DFT results

formula	space group	method	mismatch between the occupied parts of the Ni d band and the copper d band [eV]
monoclinic Ni3B2	C2/c	r2SCAN meta-GGA	0.54
orthorhombic HfNiP	Pnma	r2SCAN meta-GGA	0.38
hexagonal Pa2NiAsP	P6_3/mmc	r2SCAN meta-GGA	0.12
hexagonal Pa2NiPTe	P6_3/mmc	r2SCAN meta-GGA	0.11
monoclinic Ni2SiAs	P2_1/m	r2SCAN meta-GGA	0.40
hexagonal Pa2NiSbP	P6_3/mmc	r2SCAN meta-GGA	0.08
monoclinic Ni3Sn4	C2/m	r2SCAN meta-GGA	1.03